First-principles data

Crystal  Symmetry  System  Theory  Average volume per atom [Å3/atom]
InSnRbBr₄Cl₂  C2  ε_biax = -0.8% in the (001) plane  PBEsol  36.3